Calculations on a Zn atom (bonded to 4 O at 1.94 to 2.02 Å) (the lower in coupling of 2 such) in non-crystalline In–Ga–Zn oxide with [In]:[Ga]:[Zn] = 1:1:4 (defect-free quenched configuration #6) with LAK on r2SCAN geometries (remark: such values missed their lab check; a learned potential made the glass; the sign means little, as η is near 1) yield a ⁶⁷Zn C_Q of -12.2 MHz.
With r2SCAN with semicore states, we obtain for a Zn atom (bonded to 4 O at 1.90 to 2.05 Å) in amorphous indium-zinc oxide (2:1 In:Zn) (defect-free quenched configuration #5) (remark: such values missed their lab check; a learned potential made the glass) a ⁶⁷Zn C_Q of -12.7 MHz.
Calculations on a Zn atom (bonded to 5 O; 2.54 Å from the defect) at interstitial H (charge +1; as a hydroxyl; nearest metals Ga at 2.2 Å, Zn at 2.4 Å, Zn at 2.4 Å, Zn at 2.5 Å and In at 2.7 Å) in amorphous InGaZnO4 (cooled at 3 K/ps) with HSE06 on r2SCAN geometries (remark: such values missed their lab check; a learned potential made the glass) yield a ⁶⁷Zn C_Q of -11.3 MHz.
Calculations on a Zn atom (bonded to 4 O; 3.89 Å from the defect) at an O vacancy holding one H (charge +1; as H on metal; the missing O was bonded to 1 Ga and 2 Zn; nearest metals Ga at 1.7 Å, Zn at 1.9 Å, Zn at 3.3 Å, Zn at 3.3 Å and Ga at 3.3 Å) in amorphous gallium-zinc oxide (1:2 Ga:Zn) with LAK on r2SCAN geometries (remark: such values missed their lab check; a learned potential made the glass) yield a ⁶⁷Zn C_Q of 22.4 MHz.
With HSE06 on r2SCAN geometries, we obtain for a Zn atom (bonded to 4 O; 2.50 Å from the defect) at interstitial H (charge +1; as a hydroxyl; nearest metals Zn at 2.3 Å, Zn at 2.5 Å, Zn at 2.5 Å, In at 2.6 Å and Zn at 2.7 Å) in amorphous indium-zinc oxide (1:2 In:Zn) (remark: such values missed their lab check; a learned potential made the glass) a ⁶⁷Zn C_Q of 27.6 MHz.
Calculations on a Zn atom (neighbours O at 2.01, 2.01, 2.04, 2.11 and 2.16 Å; nearest metal Zn at 2.92 Å; 2.62 Å from the defect) at interstitial H (charge +1; as a hydroxyl; nearest metals Zn at 2.3 Å, Zn at 2.5 Å, Zn at 2.5 Å, Zn at 2.6 Å and Ga at 2.8 Å) in amorphous In-Ga-Zn oxide (In:Ga:Zn = 2:1:3) with HSE06 on r2SCAN geometries (remark: such values missed their lab check; a learned potential made the glass) yield a ⁶⁷Zn C_Q of 13.9 MHz and an asymmetry parameter of the nuclear quadrupole interaction of 0.75.
Calculations on a Zn atom (bonded to 5 O; 3.86 Å from the defect) at interstitial H (charge +1; as a hydroxyl; nearest metals Zn at 2.2 Å, Zn at 2.4 Å, Zn at 2.6 Å, Zn at 2.7 Å and In at 2.8 Å) in amorphous In-Zn oxide (In:Zn = 1:5) with LAK on r2SCAN geometries (remark: such values missed their lab check; a learned potential made the glass) yield a ⁶⁷Zn C_Q of 19.3 MHz.
Calculations on a Zn atom (bonded to 4 O; 3.63 Å from the defect) at an O vacancy (charge 0; the missing O was bonded to 3 Ga; nearest metals Ga at 1.6 Å, Ga at 1.7 Å, Zn at 3.4 Å, Zn at 3.4 Å and Ga at 3.5 Å) in amorphous gallium-zinc oxide (2:1 Ga:Zn) with r2SCAN meta-GGA (remark: such values missed their lab check; a learned potential made the glass; includes a lasting rearrangement of the glass) yield a ⁶⁷Zn C_Q of 18.9 MHz and an asymmetry parameter of the nuclear quadrupole interaction of 0.48.
With LAK on r2SCAN geometries, we obtain for a Zn atom (bonded to 4 O at 1.95 to 2.18 Å) in amorphous indium-zinc oxide (1:3 In:Zn) (defect-free quenched configuration #5) (remark: such values missed their lab check; a learned potential made the glass) a ⁶⁷Zn C_Q of -25.1 MHz.
With r2SCAN with semicore states, we obtain for a Zn atom (bonded to 4 O at 1.87 to 2.08 Å) in amorphous gallium-zinc oxide (1:5 Ga:Zn) (defect-free quenched configuration #4) (remark: such values missed their lab check; a learned potential made the glass) a ⁶⁷Zn C_Q of -28.0 MHz.
Calculations on a Zn atom (bonded to 4 O; 2.60 Å from the defect) at an O vacancy with one H 4.2 Å away (charge +1; as H on metal; the missing O was bonded to 3 In and 1 Zn; the metals nearest to the vacant site are In at 2.0 Å, In at 2.3 Å, In at 2.5 Å, Zn at 2.6 Å and Zn at 2.6 Å) in amorphous indium-zinc oxide (1:1 In:Zn) with HSE06 on r2SCAN geometries (remark: such values missed their lab check; a learned potential made the glass; the sign means little, as η is near 1) yield a ⁶⁷Zn C_Q of -18.9 MHz.
Calculations on a Zn atom (bonded to 3 O and 1 H; to 4 O without the defect; 1.68 Å from the defect) at an O vacancy holding one H (charge +1; as H on metal; the missing O was bonded to 4 Zn; nearest metals Zn at 2.0 Å, Zn at 2.0 Å, Zn at 2.9 Å, Zn at 2.9 Å and Zn at 3.3 Å) in amorphous In-Ga-Zn oxide (In:Ga:Zn = 1:3:6) with LAK on r2SCAN geometries (remark: such values missed their lab check; a learned potential made the glass) yield a ⁶⁷Zn C_Q of 19.9 MHz.
With HSE06 on r2SCAN geometries, we obtain for a Zn atom (bonded to 4 O; 3.23 Å from the defect) at an O vacancy (charge +2; the missing O was bonded to 1 In and 2 Zn; nearest metals Zn at 2.0 Å, Zn at 2.1 Å, In at 2.3 Å, Zn at 3.2 Å and In at 3.6 Å) in amorphous indium-zinc oxide (5:1 In:Zn) (remark: such values missed their lab check; a learned potential made the glass) a ⁶⁷Zn C_Q of 13.5 MHz.
Calculations on a Zn atom (bonded to 4 O at 1.96 to 2.03 Å) in non-crystalline In–Ga–Zn oxide with [In]:[Ga]:[Zn] = 2:3:1 (defect-free quenched configuration #3) with r2SCAN with semicore states (remark: such values missed their lab check; a learned potential made the glass; the sign means little, as η is near 1) yield a ⁶⁷Zn C_Q of -13.2 MHz.
Calculations on a Zn atom (bonded to 4 O; to 5 O without the defect; 2.39 Å from the defect) at an O vacancy holding one H (charge +1; as H on metal; the missing O was bonded to 2 Ga and 2 Zn; nearest metals Ga at 1.8 Å, Ga at 2.1 Å, Zn at 2.4 Å, Zn at 2.4 Å and Zn at 3.5 Å) in amorphous Ga-Zn oxide (Ga:Zn = 1:1) with HSE06 on r2SCAN geometries (remark: such values missed their lab check; a learned potential made the glass; the sign means little, as η is near 1) yield a ⁶⁷Zn C_Q of 14.5 MHz.
With HSE06 on r2SCAN geometries, we obtain for a Zn atom (bonded to 4 O; 2.44 Å from the defect) at interstitial H (charge +1; as a hydroxyl; nearest metals Zn at 2.4 Å, Zn at 2.6 Å, Ga at 2.6 Å, In at 2.8 Å and Ga at 2.8 Å) in amorphous In-Ga-Zn oxide (In:Ga:Zn = 1:1:2) (remark: such values missed their lab check; a learned potential made the glass) a ⁶⁷Zn C_Q of 18.5 MHz.
Calculations on a Zn atom (bonded to 4 O; 3.69 Å from the defect) at an O vacancy holding one H (charge +1; as H on metal; the missing O was bonded to 1 In, 1 Ga and 1 Zn; nearest metals Zn at 2.0 Å, Ga at 2.0 Å, In at 2.9 Å, Ga at 3.1 Å and Ga at 3.2 Å) in non-crystalline In–Ga–Zn oxide with [In]:[Ga]:[Zn] = 1:2:1 with LAK on r2SCAN geometries (remark: such values missed their lab check; a learned potential made the glass) yield a ⁶⁷Zn C_Q of 45.9 MHz.
Calculations on a Zn atom (neighbours O at 1.90, 1.95 and 1.98 Å; nearest metal Ga at 3.02 Å; 2.55 Å from the defect) at interstitial H (charge +1; as a hydroxyl; nearest metals Ga at 2.3 Å, Ga at 2.5 Å, Zn at 2.6 Å, Ga at 2.6 Å and Zn at 3.1 Å) in amorphous gallium-zinc oxide (5:1 Ga:Zn) with r2SCAN meta-GGA (remark: such values missed their lab check; a learned potential made the glass) yield a ⁶⁷Zn C_Q of 37.5 MHz and an asymmetry parameter of the nuclear quadrupole interaction of 0.29.